DFT results

r2SCAN+rVV10 predicts that CoSi$_2$(111) on a Ca$_4$P$_2$O(001) substrate has a smallest cross-interface atomic separation of 2.47 angstrom and an interface dipole potential of 2.58 eV.

r2SCAN+rVV10 with HSE06 band edges gives Ag$_3$PSe$_4$(010) grown on ThO$_2$(111) a hole barrier from Ag$_3$PSe$_4$ into ThO$_2$ of 2.13 eV and an electron barrier from ThO$_2$ into Ag$_3$PSe$_4$ of -2.57 eV.

r2SCAN+rVV10 with HSE06 band edges predicts that LiI(100) covered by TmTl(100) (remark: this method failed a lab check: a barrier's change between two metals on one substrate; 4f levels left out) has an n-type Schottky barrier height of 0.881 eV and a p-type Schottky barrier height of 4.08 eV.

r2SCAN+rVV10 with HSE06 band edges gives K$_3$Sb(0001) covered by NdMg$_2$(111) (remark: this method failed a lab check: a barrier's change between two metals on one substrate; 4f levels left out) an n-type Schottky barrier height of -0.360 eV and a p-type Schottky barrier height of 1.23 eV.